First-principles data

| Compound | Space group | System | Method | Mo solution enthalpy [eV] | ΔH_sol(Mo) at saturation [eV] | Lattice volume change per dissolved molybdenum atom [Å3] |
|---|---|---|---|---|---|---|
| Zr2TaC2 | C2/c | dilute Mo solute | r2SCAN meta-GGA | 0.74 | 1.03 | -1.9 |